KYS2 [R-3m], P on S's site by r2SCAN+rVV10 => room-temperature width of the acceptor's emission band 0.43 eV, defect's Huang-Rhys factor 20.9
Rb3K5Nb8N16 [P-1], Zr on Nb's site by r2SCAN => room-temperature width of the acceptor's emission band 0.36 eV
Cu2Zn2O3 [C2], N on O's site by r2SCAN => room-temperature width of the acceptor's emission band 0.38 eV, defect's Huang-Rhys factor 39.3